r²SCAN predicts that BaPtCuSb2 (P4/nmm) has a real permittivity ε′ at 633 nm of 1.9 and an imaginary relative permittivity (2nk) at 633 nm of 8.3.
r²SCAN predicts that tetragonal Ag2SnZn (#123) has a real permittivity ε′ at 633 nm of -15 and an imaginary relative permittivity (2nk) at 633 nm of 15.
r²SCAN gives monoclinic As2InSc6Se3 (#12) a real permittivity ε′ at 633 nm of 1.7 and an imaginary relative permittivity (2nk) at 633 nm of 11.
r²SCAN gives VW5Mo6 (Immm) a real permittivity ε′ at 633 nm of 0.18 and an imaginary relative permittivity (2nk) at 633 nm of 25.